H1 I1 Se1 Ti1 (space group R3m) by r²SCAN+D3(BJ) => volume 18.5 A^3/atom
Cd1 O7 Zn6 (space group R3m) by DFT-PBEsol => volume 12.3 A^3/atom
ordered Si0.5Ge0.5 (space group P-6m2) by GFN1-xTB (tight binding) => volume 23.2 A^3/atom
Mo2 Se6 Ti1 (space group P3m1), (0001) in-plane biaxial strain of -1% by GFN1-xTB (tight binding) (remark: doubtful: it relaxed to a cell whose proportions differ from the given one's by over 8%) => volume 19.5 A^3/atom
Ca1 Mn1 P2 Rh1 (space group I-4m2), [100] axis strained uniaxially by +0.5% by DFT-PBEsol => volume 15.0 A^3/atom
As1 P3 Si2 Zn2 (space group C2) by DFT (r2SCAN) => volume 19.5 A^3/atom
TiCuZnAl (space group Pmmm) by vdW-DF-C09 => volume 14.0 A^3/atom
Ge2 Ni2 S1 Te3 (space group R3m) by DFT-PBEsol => volume 20.9 A^3/atom
Br4 K1 Rb1 Tl2 (space group P2/m) by hybrid DFT (HSE06) => volume 39.3 A^3/atom
C2 P1 Ti4 Zn1 (space group P-6m2) by MACE-MPA-0 (machine-learned potential) => volume 13.1 A^3/atom
Cd1 Mn1 O2 Se2 Sr2 (space group Cm) by DFT (r2SCAN) => volume 22.2 A^3/atom
Ir2 Mn1 Ta1 (space group P4/mmm) by DFT-PBEsol => volume 14.1 A^3/atom
Cd1 S1 Te3 Zn3 (space group R3m) by B1WC => volume 26.9 A^3/atom
normal spinel Mg2TiO4 (space group Fd-3m) by SCAN+rVV10 => volume 10.4 A^3/atom
Cd4S2SeTe (space group Amm2) by PET-OMat-S+D3(BJ) (machine-learned potential) => volume 28.3 A^3/atom
Ag1 Mo3 (space group P2/m) by HSE12s => volume 15.9 A^3/atom
Al6 Au1 La1 (space group P4/mmm) by PET-OMAD-S (machine-learned potential) => volume 19.7 A^3/atom
Ru1 Ti3 (space group Immm) by optB88-vdW => volume 15.7 A^3/atom
full-Heusler MnCo2Al by hybrid DFT (HSE06) (remark: doubtful) => volume 13.4 A^3/atom
C3 Ti2 W2 (space group Imm2) by r²SCAN+D3(BJ)-ATM+SOC => volume 11.2 A^3/atom
Hg3 S1 Se1 Te1 (space group P21) by PET-MAD-S 1.6 (machine-learned potential) => volume 30.3 A^3/atom
O6 Ru2 Sr1 (space group P-31m), (0001) in-plane biaxial strain of -3% by DFT-PBEsol => volume 13.3 A^3/atom
Bi2 Pb3 Se6 (space group R-3m) by r²SCAN+rVV10 => volume 28.9 A^3/atom
ordered GeS0.5Se1.5 (space group C2) by DFT (LDA) => volume 24.4 A^3/atom